Simulation summary

[PBEsol] orthorhombic ordered ZnP0.5As1.5 (space group Cmc21): computed band gap = 0.15 eV
[HSE06] monoclinic Ga2Se2S (space group Cm), cell parameters taken from Sb2Se2S (remark: doubtful: a control may not isolate what it is meant to, or may not be quite as described): computed lowest direct band-gap energy E_dir = 1.178 eV, hole effective mass (harmonic mean over directions) = 0.617 m_e
[PBEsol] monoclinic Co3IrNi2 (space group P2/m): net magnetic moment μ = 1.06 Bohr magnetons per atom
[r²SCAN] SnGa4S7 (space group Pc): distance from gallium to the closest atom in its first coordination shell = 2.222 angstrom, d_max from Ga to its first coordination shell = 2.343 angstrom
[rSCAN] trigonal Hf2ZrSiC4 (space group P3m1), P3m1 ordering, 40% unlike pairs (remark: doubtful: it includes the strain energy of another functional's geometry): energy per atom referenced to the P3m1-ordered phase with 20% unlike pairs = 1.625 meV per atom
[BKS (force field)] coesite (SiO2) (space group C2/c), -0.8% uniaxial strain along [001]: total energy per atom referenced to zero strain = 0.264 meV per atom, σ_uniaxial (tensile > 0) = -0.897 GPa
[PET-OMat-S (machine-learned potential)] cubic MoPt12 (space group Im-3): longitudinal acoustic velocity (polycrystalline average) = 3.881 km s⁻¹, speed of sound (shear waves, polycrystal) = 1.619 km s⁻¹, Debye characteristic temperature from elastic data = 215.8 K
[PBEsol] rhombohedral BeHgZn2Se4 (space group R3m), +1% uniaxial strain parallel to [0001] (remark: doubtful: the gap is so narrow that the bands may be inverted): hole effective mass (harmonic mean over directions) = 0.165 m_e
[LDA] pentaerythritol (C5H12O4), at p = 6 GPa: conduction-band effective mass = 0.81 m_e
[r²SCAN] ScGa5B2N8 (space group P3m1): hole effective mass (harmonic mean over directions) = 0.705 m_e
[PBEsol] monoclinic Cs2SrSnGeSe4 (space group Cm): V/N = 32.5 Å³/atom
[WC] tetragonal InAlPSb (space group P-4m2): computed lowest direct band-gap energy E_dir = 0.292 eV
[PBEsol] tetragonal CrAl4 (space group I4/m), AFM stacking of FM (001) layers: net magnetic moment μ = 0.00 Bohr magnetons per atom
[rVV10] triclinic C38H40Cl6N6O2S2 (space group P-1), at p = 2 GPa: softest optical mode frequency at q = 0 (negative if unstable) = 35.51 cm^-1
[r²SCAN] tetragonal Ba2Pt3CuSn4 (space group P-4m2), +1.5% uniaxial strain parallel to [001]: N(E) within ~0.2 eV of E_F = 0.483 states/eV per atom, total energy per atom referenced to zero strain = 1.289 meV per atom, σ_uniaxial (tensile > 0) = 1.173 GPa
[PBEsol] rhombohedral Ga7P5Sb2 (space group R3m): ΔE_f = -0.25 eV per atom